When an excess Ru atom in BPSG with B:P:Si = 3:2:14 (in the 0 charge state, mean over the most stable site of each cell) is calculated with DFT (r2SCAN) (remark: this method missed its lab check; the glass is a bond-switching model), the nearest-neighbour distance from Ru is 1.95 Å.
When an excess Ru atom in non-crystalline La2Si2O7 (in the +2 charge state, mean over the most stable site of each cell) is calculated with DFT (r2SCAN) (remark: this method missed its lab check; a learned potential made the glass), the nearest-neighbour distance from Ru is 1.90 Å.
When an excess Ru atom in non-crystalline La2O3 (in the -1 charge state, mean over the most stable site of each cell) is calculated with DFT (r2SCAN) (remark: this method missed its lab check; a learned potential made the glass; charge or spin leaves the guest in some cells), the nearest-neighbour distance from Ru is 2.05 Å.